orthorhombic La6Mg5Bi intermetallic (Cmmm)
functional: r2SCAN
reflectance at 450 nm: 51 %
reflectance at 550 nm: 59 %
reflectance at 633 nm: 61 %
reflectance at 650 nm: 61 %

orthorhombic Zr3PtC (zirconium platinum carbide) (Cmcm)
functional: r2SCAN
reflectance at 450 nm: 41 %
reflectance at 550 nm: 53 %
reflectance at 633 nm: 55 %
reflectance at 650 nm: 56 %

CaTiPd6 (P4/mmm)
functional: r2SCAN
reflectance at 450 nm: 54 %
reflectance at 550 nm: 57 %
reflectance at 633 nm: 66 %
reflectance at 650 nm: 66 %

tetragonal La10Ga5Br4 (lanthanum gallium bromide) (I4/mcm)
functional: r²SCAN+rVV10
reflectance at 450 nm: 50 %
reflectance at 550 nm: 52 %
reflectance at 633 nm: 52 %
reflectance at 650 nm: 51 %

tetragonal VRh6Sb (vanadium rhodium antimonide) (P4/mmm)
functional: r2SCAN
reflectance at 450 nm: 71 %
reflectance at 550 nm: 72 %
reflectance at 633 nm: 72 %
reflectance at 650 nm: 72 %

orthorhombic Ag3Au8Zn2 intermetallic (Cmmm)
functional: r2SCAN
reflectance at 450 nm: 61 %
reflectance at 550 nm: 79 %
reflectance at 633 nm: 79 %
reflectance at 650 nm: 79 %

Sc6Ni5Ag (Cmmm)
functional: r2SCAN
reflectance at 450 nm: 38 %
reflectance at 550 nm: 34 %
reflectance at 633 nm: 38 %
reflectance at 650 nm: 40 %

tetragonal Ni5GaS (nickel gallium sulfide) (P4/mmm)
functional: r2SCAN
reflectance at 450 nm: 56 %
reflectance at 550 nm: 63 %
reflectance at 633 nm: 63 %
reflectance at 650 nm: 63 %

tetragonal Y8Ge5P (I-4)
functional: r2SCAN
reflectance at 450 nm: 39 %
reflectance at 550 nm: 43 %
reflectance at 633 nm: 45 %
reflectance at 650 nm: 46 %

Mn6RuPt (P4/mmm)
functional: r2SCAN
reflectance at 450 nm: 56 %
reflectance at 550 nm: 59 %
reflectance at 633 nm: 59 %
reflectance at 650 nm: 59 %

ScZr3Rh4 (Pmmm)
functional: r2SCAN
reflectance at 450 nm: 34 %
reflectance at 550 nm: 39 %
reflectance at 633 nm: 50 %
reflectance at 650 nm: 52 %

trigonal Ba3Mn2ScO9 (barium manganese scandium oxide) (P-3m1)
functional: r²SCAN+U
reflectance at 450 nm: 18 %
reflectance at 550 nm: 22 %
reflectance at 633 nm: 24 %
reflectance at 650 nm: 24 %

tetragonal Rh2CrGa intermetallic (I4/mmm)
functional: r2SCAN
reflectance at 450 nm: 53 %
reflectance at 550 nm: 60 %
reflectance at 633 nm: 62 %
reflectance at 650 nm: 62 %

cubic Hf2FeCo intermetallic (Fm-3m)
functional: r2SCAN
reflectance at 450 nm: 49 %
reflectance at 550 nm: 51 %
reflectance at 633 nm: 46 %
reflectance at 650 nm: 45 %

CaFeO3 (Imma)
functional: r²SCAN+U
reflectance at 450 nm: 31 %
reflectance at 550 nm: 27 %
reflectance at 633 nm: 22 %
reflectance at 650 nm: 22 %

orthorhombic La3RhAg intermetallic (Cmcm)
functional: r2SCAN
reflectance at 450 nm: 47 %
reflectance at 550 nm: 52 %
reflectance at 633 nm: 59 %
reflectance at 650 nm: 59 %

orthorhombic TiTaP (titanium tantalum phosphide) (Pnma)
functional: r2SCAN
reflectance at 450 nm: 52 %
reflectance at 550 nm: 55 %
reflectance at 633 nm: 56 %
reflectance at 650 nm: 56 %

tetragonal ScMgZr2 intermetallic (P4/mmm)
functional: r2SCAN
reflectance at 450 nm: 55 %
reflectance at 550 nm: 60 %
reflectance at 633 nm: 58 %
reflectance at 650 nm: 57 %

ZrTe2 (R-3m)
functional: r²SCAN+rVV10
reflectance at 450 nm: 23 %
reflectance at 550 nm: 26 %
reflectance at 633 nm: 48 %
reflectance at 650 nm: 50 %

orthorhombic Mg5Rh2Pd intermetallic (Pbam)
functional: r2SCAN
reflectance at 450 nm: 56 %
reflectance at 550 nm: 54 %
reflectance at 633 nm: 52 %
reflectance at 650 nm: 51 %

Er2Rh3Si (R-3m)
functional: r2SCAN
reflectance at 450 nm: 54 %
reflectance at 550 nm: 57 %
reflectance at 633 nm: 59 %
reflectance at 650 nm: 59 %

hexagonal TaPtGa intermetallic (P63/mmc)
functional: r2SCAN
reflectance at 450 nm: 49 %
reflectance at 550 nm: 52 %
reflectance at 633 nm: 56 %
reflectance at 650 nm: 57 %

rhombohedral InZr4Se8 (indium zirconium selenide) (R-3m)
functional: r²SCAN+rVV10
reflectance at 450 nm: 32 %
reflectance at 550 nm: 44 %
reflectance at 633 nm: 35 %
reflectance at 650 nm: 35 %

TmSnGe (Cmcm)
functional: r2SCAN
reflectance at 450 nm: 50 %
reflectance at 550 nm: 50 %
reflectance at 633 nm: 56 %
reflectance at 650 nm: 56 %

orthorhombic Y4Ni3Ga intermetallic (Pmm2)
functional: r2SCAN
reflectance at 450 nm: 54 %
reflectance at 550 nm: 56 %
reflectance at 633 nm: 58 %
reflectance at 650 nm: 58 %

rhombohedral In2CuSbO6 (R3)
functional: r2SCAN
reflectance at 450 nm: 12 %
reflectance at 550 nm: 11 %
reflectance at 633 nm: 11 %
reflectance at 650 nm: 11 %